DFT results

Cu in Fm-3m, S in an interstitial position
functional: LAK + defect scattering theory
residual resistivity increase per at.% of defects, dilute limit: 10.1 μΩ cm per at.%